crystal & space group & functional & result \\
\hline
LaCeN$_2$I & P2$_1$/m & r2SCAN+rVV10 & distance between the nearest cerium and nitrogen atoms 2.16 Å; distance between the nearest lanthanum and nitrogen atoms 2.39 Å; distance between the nearest lanthanum and iodine atoms 3.49 Å \\
CaMg9Al3 & C2/m & r2SCAN & minimum Al–Al interatomic distance 2.83 Å; distance between the nearest magnesium and aluminum atoms 2.83 Å; minimum Mg–Mg interatomic distance 2.95 Å; distance between the nearest calcium and magnesium atoms 3.55 Å \\
Mn$_2$RhPt$_5$ & Pbam & r2SCAN & distance between the nearest manganese and platinum atoms 2.72 Å; minimum Pt–Pt interatomic distance 2.74 Å; distance between the nearest rhodium and platinum atoms 2.74 Å \\
ZnIn$_2$Sn & P4/mmm & r2SCAN & distance between the nearest zinc and indium atoms 3.00 Å; minimum Sn–Sn interatomic distance 3.29 Å \\
Fe$_4$Rh$_4$Pt$_5$ & I4/m & r2SCAN & distance between the nearest iron and platinum atoms 2.61 Å; distance between the nearest iron and rhodium atoms 2.64 Å \\
Pb$_5$GeSe$_6$ & C2/m & r2SCAN+rVV10 & distance between the nearest germanium and selenium atoms 2.88 Å; distance between the nearest lead and selenium atoms 3.01 Å \\
ErPt2 & Fd-3m & r2SCAN & minimum Pt–Pt interatomic distance 2.69 Å; distance between the nearest erbium and platinum atoms 3.15 Å \\
K$_4$Ru$_2$H$_7$P$_4$O$_{18}$ & P2$_1$/c & r2SCAN & distance between the nearest hydrogen and oxygen atoms 0.98 Å; distance between the nearest phosphorus and oxygen atoms 1.49 Å; distance between the nearest ruthenium and oxygen atoms 2.03 Å; distance between the nearest potassium and oxygen atoms 2.73 Å \\
rubidium metaphosphate & P2$_1$/c & r2SCAN & distance between the nearest phosphorus and oxygen atoms 1.49 Å; distance between the nearest rubidium and oxygen atoms 2.90 Å \\
Sc$_2$Mo$_4$Ga$_3$C$_3$ & C2/c & r2SCAN & distance between the nearest molybdenum and carbon atoms 2.07 Å; distance between the nearest scandium and carbon atoms 2.31 Å; minimum Ga–Ga interatomic distance 2.72 Å \\
Zr$_3$NiPt$_2$ZnAl$_2$ & Amm2 & r2SCAN & distance between the nearest nickel and aluminum atoms 2.45 Å; distance between the nearest nickel and zinc atoms 2.53 Å; distance between the nearest platinum and aluminum atoms 2.71 Å; distance between the nearest zirconium and platinum atoms 2.79 Å \\
KNaGa$_2$I$_4$ & P2/m & r2SCAN+rVV10 & distance between the nearest gallium and iodine atoms 3.25 Å; distance between the nearest sodium and iodine atoms 3.28 Å; distance between the nearest potassium and iodine atoms 3.40 Å \\
ScRhGa$_2$ & Cmcm & r2SCAN & distance between the nearest rhodium and gallium atoms 2.53 Å; distance between the nearest scandium and rhodium atoms 2.73 Å \\
MgCoIn$_2$ & Imm2 & r2SCAN & distance between the nearest cobalt and indium atoms 2.60 Å; distance between the nearest magnesium and cobalt atoms 2.77 Å \\
C$_{20}$H$_{18}$CoN$_6$O$_{10}$ & P$\bar{1}$ & r2SCAN+rVV10 & distance between the nearest cobalt and oxygen atoms 2.08 Å \\
SmCuS$_2$ & P2$_1$/c & r2SCAN & distance between the nearest copper and sulfur atoms 2.31 Å; distance between the nearest samarium and sulfur atoms 2.80 Å \\
Y$_5$AgSe$_8$ & F$\bar{4}$3m & r2SCAN+rVV10 & distance between the nearest silver and selenium atoms 2.67 Å; distance between the nearest yttrium and selenium atoms 2.72 Å \\
YNi4Pd8 & I4/mmm & r2SCAN & minimum Ni–Ni interatomic distance 2.49 Å; distance between the nearest nickel and palladium atoms 2.53 Å; distance between the nearest yttrium and palladium atoms 3.02 Å \\
LiFeBO$_3$ & P1 & r2SCAN+U & distance between the nearest boron and oxygen atoms 1.37 Å; distance between the nearest lithium and oxygen atoms 1.94 Å; distance between the nearest iron and oxygen atoms 2.01 Å \\
orthorhombic lutetium tungstate & - & r2SCAN & distance between the nearest tungsten and oxygen atoms 1.77 Å; distance between the nearest lutetium and oxygen atoms 2.18 Å \\
LaRhAuSn$_2$ & P4/nmm & r2SCAN & distance between the nearest rhodium and tin atoms 2.55 Å; distance between the nearest gold and tin atoms 2.78 Å; distance between the nearest lanthanum and tin atoms 3.47 Å \\
Rb$_3$ScPu$_2$S$_6$ & C2/m & r2SCAN+rVV10 & distance between the nearest scandium and sulfur atoms 2.65 Å; distance between the nearest plutonium and sulfur atoms 2.80 Å; distance between the nearest rubidium and sulfur atoms 3.27 Å \\
Mg$_3$Pt$_4$Si$_2$ & C2/m & r2SCAN & distance between the nearest platinum and silicon atoms 2.32 Å; distance between the nearest magnesium and platinum atoms 2.66 Å \\
Ti$_3$VFe$_4$ & P4/mmm & r2SCAN & distance between the nearest vanadium and iron atoms 2.54 Å; distance between the nearest titanium and iron atoms 2.57 Å \\